r2SCAN+D3(BJ) predicts that Cl1 N3 [Cmc2_1, no. 36] has a b lattice parameter of 11.61 Å, a theoretical density of 1.896 g cm⁻³ and a mean distance to the closest neighbouring atom of 1.315 Å.
MACE-MPA-0 (machine-learned potential) gives Ba2 Mn2 O8 Sr1 [R-3m, no. 166] (+1.5% (0001) biaxial strain) (remark: without LO-TO splitting) a top zone-centre optical mode of 840 cm^-1.
DFT-PBEsol predicts that Ni3PdAg [C2/c] has a minimum optical phonon frequency ω_min at the Γ point (imaginary modes negative) of 73.73 cm^-1.
DFT (r2SCAN) gives Ga1 Ir2 Sc1 [Fm-3m, no. 225] (remark: without LO-TO splitting) a top zone-centre optical mode of 291 cm^-1.
r2SCAN+rVV10 predicts that PbAt2 [P63mc] (remark: without LO-TO splitting) has a top zone-centre optical mode of 111 cm^-1.
DFT (r2SCAN) gives Al3 Ru1 Ta2 [P6_3/mmc, no. 194] an atomic volume of 15.3 Å3/atom.
rVV10 predicts that Bi2 S4 Sr3 Te2 [R-3m, no. 166] has a single-crystal elastic constant C13 of 26.40 GPa, a single-crystal elastic constant C33 of 53.54 GPa, a single-crystal elastic constant C44 of 25.69 GPa and a Hill-averaged Poisson ratio of 0.254.
PET-OMAD-S+D3(BJ) (machine-learned potential) gives F2 H4 P2 Sn1 [C2/m, no. 12] (-1% (001) biaxial strain) (remark: without LO-TO splitting) a top zone-centre optical mode of 2404 cm^-1.